DFT results

At the r2SCAN+rVV10 level, the band of the torsion of OH bonded to Hf (mixed with the antisymmetric Zr-Cl stretch of Cl bonded to Zr; one mode per cell) at the reacting site after the step Hf-O-H* + ZrCl4 → Hf-O-ZrCl3* + HCl (earlier: HfCl4 binds at O-H and loses Cl as HCl, then H2O replaces the grafted group's Cl with OH, releasing HCl (three times)) on OH-terminated α-cristobalite SiO2(101) with 4.9 single Si-OH groups per nm² (1.6 nm² cell) (remark: such values missed their lab check in r2SCAN+rVV10; the product may have lower forms; less sure, as it couples to atoms that were held) shows a harmonic wavenumber of 333 cm-1. At the r2SCAN+rVV10 level, the band of the W-F stretch of F bonded to W (one mode per cell) at the reacting site after the step WF4* → WF3* + F* (earlier: WF6 dissociates at its bond to F, then the fragment gives F to the face) on adsorbate-free Mo(110) (1.1 nm² cell) (remark: such values missed their lab check in r2SCAN+rVV10; the product may have lower forms) shows a harmonic wavenumber of 622 cm-1. According to r2SCAN+rVV10, the band of the C-C stretch of CH bonded to two C and Ru (mixed with the bend of CH bonded to two C and Ru; the higher in wavenumber of 2 such; one mode per cell) at the reacting site after the step Ru(chd)(CO)3 → Ru(chd)(CO)2* + CO (chd = 1,3-cyclohexadiene) on β-Si3N4(0001) with 6.0 NH2 and 6.0 NH per nm² (1.5 nm² cell) (remark: such values missed their lab check in r2SCAN+rVV10; the product may have lower forms) has a harmonic wavenumber of 1459 cm-1 and a harmonic wavenumber with D in place of H of 1420 cm-1. At the DFT (PBEsol) level, the band of the Mo-O stretch of OH bonded to Hf and Mo (one mode per cell) at the reacting site after the step O-MoF5* + H2O → O-MoF4(OH)* + HF (earlier: MoF6 binds at O-H and loses F as HF) on OH-covered monoclinic HfO2(-111) (2.3 terminal OH nm⁻², 2.3 bridging OH nm⁻²) (1.3 nm² cell) (remark: such values missed their lab check in r2SCAN+rVV10; other bonds also changed, which the equation doesn't show; the product may have lower forms) shows a harmonic wavenumber of 493 cm-1. At the DFT (PBEsol) level, the band of the Si-H stretch of SiH bonded to three Si (2 modes per cell) at the reacting site after the step PH3(g) → PH2* + H* (at two bonded surface atoms (bare Ge and bare Ge)) on otherwise H-saturated Si(110) surface (1.3 nm² cell) (remark: the product may have lower forms) shows a harmonic wavenumber (intensity-weighted mean) of 2090 cm-1. According to DFT (PBEsol), the band of the Co-C stretch of CH bonded to two C and Co (mixed with the skeletal bend at CH bonded to two C and Co; one mode per cell) at the reacting site after the step CoCp(CO)2 → Co(C5H5)(CO)* + CO* on adsorbate-free Ru(0001) (1.0 nm² cell) (remark: such values missed their lab check in r2SCAN+rVV10; the product may have lower forms) has a harmonic wavenumber of 361 cm-1. At the r2SCAN meta-GGA level, a defect pair of a native gallium interstitial and a substitutional boron impurity at the gallium site in gallium mononitride (charge +1, Cs symmetry, local vibrational mode: the highest of 2, mainly a stretch of N-B) shows a harmonic wavenumber of 1804 cm-1, a harmonic wavenumber (¹⁰B in place of ¹¹B at the defect's B) of 1859 cm-1 and a harmonic wavenumber (¹⁵N in place of ¹⁴N at an N 1.27 Å from the defect's B) of 1781 cm-1. According to r2SCAN+rVV10, the band of the antisymmetric deformation of CH3 bonded to N (mixed with the umbrella of CH3 bonded to N; the higher in wavenumber of 2 such; 16 modes per cell) at the reacting site after the step Hf(NMe2)4 → Hf(NMe2)3* + NMe2* on adsorbate-free Ir(111) (1.0 nm² cell) (remark: such values missed their lab check in r2SCAN+rVV10; the product may have lower forms) has a harmonic wavenumber (intensity-weighted mean) of 1475 cm-1 and a harmonic wavenumber with D in place of H of 1056 cm-1.